* amorphous InGaZnO4 with a low mass density of 5.53 g cm⁻³, Ga atom (bonded to 4 O; 3.89 Å from the defect) at interstitial H (charge +1; as a hydroxyl; nearest metals Zn at 2.5 Å, Ga at 2.7 Å, In at 2.8 Å, Zn at 2.9 Å and Zn at 3.0 Å): DFT-r2SCAN (remark: such values missed their lab check; a learned potential made the glass) ⁷¹Ga quadrupolar coupling constant C_Q -18.2 MHz, electric-field-gradient (EFG) asymmetry η 0.88